crystal & space group & system & method & remark & result \\
\hline
ordered Sn$_{0.5}$Ge$_{0.5}$Te & P2$_1$/m & - & r2SCAN+rVV10 & - & K$_0$ 25 GPa \\
LiGa$_3$SnP$_4$ (lithium gallium tin phosphide) & P3m1 & (01$\bar{1}$6)-oriented surface & r2SCAN+rVV10 & may be polar & surface energy σ 0.9 J m-2 \\
WMo$_2$Re intermetallic & Fm$\bar{3}$m & spin-orbit: if heavy & Eliashberg theory (on r2SCAN's linear response, with PBEsol's spin-orbit correction) & - & coherence length ξ of the defect-free superconductor from r2SCAN, with any correction for spin-orbit interaction 48 nm; relative width of the superconducting gap distribution on the Fermi surface in r2SCAN, with any spin-orbit coupling correction 44 %; r2SCAN λ⟨ω²⟩ with spin-orbit correction where applied 353 meV² \\
SnZn$_2$ON$_2$ & I$\bar{4}$m2 & - & DFT (r2SCAN) & - & shear modulus G 61 GPa; Young's modulus of elasticity 161 GPa \\
CoPd$_2$Ag intermetallic & P$\bar{6}$m2 & - & DFT (r2SCAN) & - & largest atomic magnetic moment 2.26 Bohr magnetons; saturation magnetic polarisation J$_s$ 0.52 T; magnitude of the spin polarization at the Fermi level 67 %; energy by which FM order is favored over the best competing order 7 meV per magnetic atom \\
ScNb$_3$O$_6$ (scandium niobium oxide) & R$\bar{3}$c & - & HSE06, of the electrons alone, at long wavelengths & - & birefringence magnitude 1.170; refractive index (RI) 2.957 \\
ThIrSb & F-43m & - & DFT (r2SCAN) & - & shear modulus G 43 GPa; Young's modulus of elasticity 116 GPa \\
Ra6IrPt2 & C2/m & - & isotropic Eliashberg theory in r2SCAN & - & r2SCAN-based critical temperature within the isotropic Migdal–Eliashberg formalism 0.0 K \\
Ir$_5$Al$_3$ intermetallic & P4/mmm & (1 0 3)-oriented surface & DFT (r2SCAN) & - & workfunction 4.9 eV \\
Cd$_4$MgCeBa$_3$LiAs$_7$ & R3m & - & DFT (r2SCAN) & - & E$_{form}$ -1.0 eV per atom \\
Hg$_2$Ni$_3$O$_8$ (mercury nickel oxide) & C2/m & temperature: 600, bands: hse06, carriers: holes, doping: 19 & r2SCAN's bands fitted to HSE06's (with spin-orbit coupling) & - & input bandgap (HSE06+SOC) 1.71 eV \\
Ac$_3$Os intermetallic & Fddd & - & DFT (r2SCAN) & - & total magnetic moment per atom 0.1 μB per atom \\
ThMo6Te3Se5 & R3 & - & r2SCAN+rVV10 & - & total magnetic moment per atom 0.0 μB per atom \\
Sr$_4$CdSi$_7$ (strontium cadmium silicide) & Fmm2 & - & DFT (r2SCAN) & - & mean atomic volume 24 Å3/atom \\
K5TeSe2 & I4/m & - & an independent-particle absorption spectrum (r2SCAN, shifted to HSE06's gap) & - & theoretical offset of the absorption edge above E$_g$ 1.27 eV; birefringence at 589 nm 2.218 \\
Sc$_6$SiS$_5$ & C2/m & - & DFT (r2SCAN) & - & shear modulus G 62 GPa; Young's modulus of elasticity 154 GPa \\
Cu2Se & P21/c & - & r2SCAN+rVV10 & - & shear modulus G 19 GPa; Young's modulus of elasticity 50 GPa \\
Pb4AsP3 & R-3 & - & r2SCAN+rVV10 & - & density 6.48 g/cm³; energy relative to the most stable decomposition products 29 meV/atom; cohesive energy per atom 3.30 eV per atom \\
Pd$_2$Cu$_{11}$Zn$_7$ intermetallic & I4/mmm & - & DFT (r2SCAN) & - & mean atomic volume 12 Å3/atom \\
RuSb2Te & P21/c & - & DFT (r2SCAN) & - & density 7.71 g/cm³; energy relative to the most stable decomposition products -30 meV/atom; cohesive energy per atom 3.73 eV per atom \\
MgScCrS$_4$ (magnesium scandium chromium sulfide) & Imma & (1 1 0)-oriented surface & DFT (r2SCAN) & - & ionization potential (IP) 5.7 eV \\
AgIrS2 & R-3m & - & hybrid DFT (HSE06) & without LO-TO splitting & highest optical phonon frequency at Γ 420 cm⁻¹ \\
TiTaVO$_6$ (titanium tantalum vanadium oxide) & P4$_2$nm & temperature: 300 & r2SCAN+U & - & r2SCAN+U BTE 4ph share of heat-carrying phonon scattering at room temperature 13.7 %; r2SCAN+U BTE phonon MFP at 50% thermal conductivity accumulation at room temperature 21.8 nm \\
HoScB$_4$ (holmium scandium boride) & P6/mmm & - & DFT (r2SCAN) & - & electrical resistivity due to phonon scattering at room temperature in the direction of highest conductivity, calculated with r²SCAN 11.64 μΩ·cm; r2SCAN electrical resistivity anisotropy ratio (max/min) 1.07; ρ$_{ph}$(77 K) from Ziman's formula with r2SCAN 0.83 μΩ·cm; relative temperature coefficient of the electron-phonon resistivity, d(ln ρ)/dT, at room temperature 0.503 % per K; electron transport lifetime τ$_{tr}$ at room temperature (Drude model, r2SCAN) 14.2 fs; Drude plasma frequency calculated with r2SCAN 5.38 eV \\